Simulation summary

OFR2 predicts that the point defect Hf_In in InS (space group Pnnm) (on 1 of 16 sublattice sites) (remark: doubtful: it includes the strain energy of another functional's geometry) has a substitution energy of -1.02 eV. HSE predicts that the point defect Cu_Pt (6-fold site) in Pt3Se4 (space group I41/amd) (on 1 of 12 sublattice sites) has a density of states within about 0.4 eV of the Fermi level of 0.291 states/eV per atom.